First-principles data

With DFT (r2SCAN), we obtain for CrMn2O8W (space group Amm2) (superlattice with a 1 + 1 repeat) (remark: doubtful) an electron effective mass of 2.75 m_e.